r2SCAN with a full core hole run on amorphous Ga-Zn oxide (Ga:Zn = 2:1), O atom (of a hydroxyl; neighbours Zn at 2.03 Å (which has 4 O), Ga at 2.09 Å (5 O), Zn at 2.09 Å (4 O); H at 0.973 Å; 0.97 Å from the defect) at interstitial H (charge +1; as a hydroxyl; nearest metals Ga at 2.3 Å, Zn at 2.5 Å, Zn at 2.5 Å, Ga at 2.9 Å and Ga at 3.1 Å), 1 eV broadening, energy scale calibrated to ZnO's measured peak (remark: not checked against measurements; a learned potential made the glass) finished: cross section at the 1st of 3 maxima in the O K-edge NEXAFS spectrum = 1.71 Mb, absolute height of the 2nd of 3 peaks in the oxygen K-edge absorption spectrum = 1.01 Mb, O K-edge XANES intensity at the top of peak 3 of 3 (as a cross section) = 0.51 Mb
r2SCAN on HSE06 geometries run on MgO [#225], point defect Li_Mg, charge +1, spin 1, about Cs symmetry, nucleus: O with 6 Mg at 2.08 to 2.14 Å, 2.95 Å from the atom with the most spin, mean of 2 alike (remark: HSE06, which gave the structure, may spread the hole too far; in a test radical the isotropic part was over 25% off the all-electron value) finished: isotropic ¹⁷O HFCC = -2.35 MHz, ¹⁷O anisotropic HFCC A_aniso (A∥ = A_iso + 2A_aniso) = -3.32 MHz
r²SCAN run on hexagonal La2O3 [P-3m1], Al on La's site next to Zr on La's site, charge +1, atom: Zr with 6 O at 2.11 to 2.22 Å, part of the defect finished: net Bader charge on Zr in the ground state = 2.61 e
ωB97X-D3(BJ) run on product complex for the gas-phase ligand-exchange reaction RhCl(CO)2 + Ga(CH3)3 → Rh(CH3)(CO)2 + Ga(CH3)2Cl, singlet spin state finished: entropy change from the isolated reactants at 298 K and 1 bar = -182.7 J/(mol K), Rh···Ga separation in the additional bonding contact between the reactants = 2.50 Å, Rh–Ga Mayer BO (additional inter-reactant bond) = 0.42, sum of Hirshfeld atomic charges Σq over the fragment from reactant 1 = 0.05 e
r²SCAN run on amorphous Ga-Zn oxide (Ga:Zn = 5:1), O atom (bonded to 3 Ga; 3.66 Å from the defect) at interstitial H (charge +1; as a hydroxyl; nearest metals Ga at 2.3 Å, Ga at 2.4 Å, Ga at 2.5 Å, Ga at 2.6 Å and Ga at 3.4 Å) (remark: not checked against measurements; a learned potential made the glass; includes a lasting rearrangement of the glass; without the cell's charged background, about 0.2 eV higher per unit of positive charge; with the core hole its sign may differ) finished: O 1s binding energy shift without final-state effects, relative to the O average in the defect-free film = 0.08 eV, ΔE_B(O 1s, initial state) with respect to the same site in the defect-free cell = 0.24 eV
PBEsol ΔSCF on r2SCAN geometries run on beta-Ga2O3 [#12], point defect Ag_Ga, charge +2, on the Ga site with 6 O at 1.94 to 2.07 Å, atom: Ga with 4 O at 1.83 to 1.89 Å, 3.4 Å from the defect (remark: such values missed their lab check, which had only other elements; less sure, as charge may have moved towards the hole) finished: gallium 2p core-electron binding energy minus its value at the same site in the defect-free lattice = 0.62 eV, Ga 2p BE shift referenced to the mean over Ga sites in the pristine host = 0.69 eV
r2SCAN-D4//ωB97X-D3(BJ) run on ligand-exchange pathway from TaF5 + SiCl(CH3)3 to TaClF4 + SiF(CH3)3 in the gas phase (remark: not checked against measurements) finished: enthalpy of activation at 298 K (singlet pathway, from separated reactants) = 28.2 kJ mol⁻¹
r2SCAN+rVV10 run on HfSiO4 with an amorphous structure, reaction Hf-O + H2S → Hf-SH + H-O of one molecule with one Hf-O bond, lowest among the bonds of this kind examined (remark: barely checked against measurements; a learned potential made the glass; probably about 0.2 eV too low, to judge by coupled cluster on molecules; the search is unsure in glasses with a metal; the attacked bond doesn't fully break; a higher saddle may lie on the way) finished: transition state energy E_TS (referenced to the free gas and pristine glass) = -0.35 eV
HSE06 on r2SCAN geometries run on amorphous multicomponent oxide with In, Ga and Zn cations in a mole ratio of 10:1:1, O atom (bonded to 3 In and 1 Zn; 3.91 Å from the defect) at interstitial H (charge -1; as H on metal; nearest metals In at 1.9 Å, In at 2.1 Å, Ga at 2.3 Å, Ga at 2.6 Å and In at 2.8 Å) (remark: such values missed their lab check; a learned potential made the glass; usually not the lowest form at this charge) finished: C_Q(¹⁷O) = -2.74 MHz
ωB97M-V/SMD//B3LYP-D4 run on Ge–Si bond cleavage in GeH2(SiH3)-SiH3 (a cluster model of SiGe) by HF2⁻ in aqueous solution, 6 additional explicit water molecules, 1 M etchant, direct pathway without adduct formation (remark: this method missed its lab check; the change with temperature is unreliable; ωB97M-V's barriers for Ge and SiGe are far above those from measured etch rates) finished: effective activation Gibbs energy at 80 °C (maximum rise above the lowest preceding minimum, reactants included) = 169.8 kJ mol⁻¹, log10 of the reaction rate per bond in 1/s from the Eyring equation at 80 °C with 1 M etchant = -12.2
r²SCAN run on Hf0.5Zr0.5O2:Ho (Pca2₁, 6.25% cation-site substitution, 1.56% of O sites vacant for charge balance), zero stress, single Hf15Zr15Ho2O63 SQS, homogeneous polarization switching via the tetragonal phase (remark: not checked against measurements) finished: barrier height for polarization switching = 47.7 meV per formula unit, reaction energy of polarization switching, E_final − E_initial, without dopant rearrangement = 16.0 meV per formula unit, half of the polarisation reversal 2P_s along the c-axis = 47.3 μC/cm²
r2SCAN+rVV10 run on La/Nb co-substituted Pca2₁ HfO2 (La on 6.25% of cation sites, Nb on 6.25% of cation sites), -2% biaxially strained (001) film, disorder represented by a single Hf28La2Nb2O64 SQS, concerted polarization flip, polar and spacer layers exchanging roles finished: transition-state cell volume normalised by the number of cation sites = 32.86 Å^3, calculated band-gap energy (at the transition state) = 3.55 eV
r2SCAN+rVV10 run on 4H-SiC(0001) surface with each topmost Si atom terminated by one H atom, etch step (*C)3Si• + PF5(g) → (*C)3SiF + PF4(g) (the dangling bond taking F from PF5), supercell cross-section 0.98 nm² (remark: on the hexagonally stacked one of this polytype's two terraces) finished: highest occupied level of the slab relative to the vacuum level before reaction = -5.37 eV, vacuum-aligned LUMO level of the starting slab = -3.63 eV, Δμ_z per cell (TS − initial surface, z pointing out of the surface) = -0.32 e Å
transition-state theory on r2SCAN+rVV10 run on amorphous silicon oxycarbide with 9% C and no H (modelled as Si42C10O64), reaction Si-O + HBr → Si-Br + H-O of one molecule with one Si-O bond, at one 1.67 Å bond picked as typical, with the attacked Si bonded to 3 O and 1 C, and the leaving O to 2 Si at an angle of 131° to the bond (remark: not checked against measurements; the glass is a bond-switching model; no tunnelling or back reaction) finished: decadic logarithm of the kinetic prefactor in s⁻¹ with the zero-point vibrational term at 900 °C = 11.3
r²SCAN run on rhombohedral LaAlO3, Mg_Al-Si_Al complex, charge state 0 (remark: such values missed their lab check) finished: initial-state O 1s core-level shift ΔE_B with respect to the perfect crystal for the atom at 3.7 Å from the defect centre = 0.43 eV, initial-state O 1s core-level shift ΔE_B with respect to the perfect crystal for the atom at 3.9 Å from the defect centre = -0.38 eV
HSE06-D3(BJ)//r2SCAN+rVV10 with a ωB97M-V cluster correction run on SiO2(101) surface in the α-cristobalite phase with a silanol number of 4.9 OH/nm² (single silanols), etch step (*NH)2(*O)SiF + HF(g) + NH3(g) → (*NH)2SiF2 + *OH + NH3(g) (HF breaking the Si-O back bond, with NH3 as the proton's relay; NH in place of two of the site's O neighbours), supercell cross-section 1.63 nm² (remark: r2SCAN+rVV10 missed its lab check on barriers; a higher saddle may lie on the way; a proton is already shared or passed in the adsorbed state; the products lie above the transition state; the saddle covers only a later part of the step) finished: reaction barrier measured from the adsorbed initial state = 1.32 eV